Formula; Symmetry; Case; Functional; Remark; Hole mass (harmonic mean over directions) [m_e]
SnAu2F8; P-1, no. 2; -; HSE06+D3(BJ); doubtful; 5.171
ZrTeSe4; P2/m; -; DFT-r2SCAN; doubtful; 0.166
HfS2 (hafnium(IV) sulfide); R-3m, no. 166; two-dimensional (2D) nanosheet, number of layers: 2; mTASK; -; 0.294
ordered In0.5Ga0.5S; P63mc, no. 186; two-dimensional (2D) nanosheet, number of layers: 2; r2SCAN+D4; doubtful; 4.145
ordered Ba0.75Ca0.25Te; Cmmm, no. 65; -; DFT-HSE06; -; 0.376
ZnSnWO6; P-31c, no. 163; -; DFT-r2SCAN; doubtful; 3.035
CsKTi2O12I2; C2, no. 5; -; optPBE-vdW; doubtful; 3.760
NiO2 (nickel(IV) oxide); P63mc, no. 186; two-dimensional (2D) nanosheet, number of layers: 3; optPBE-vdW; -; 3.040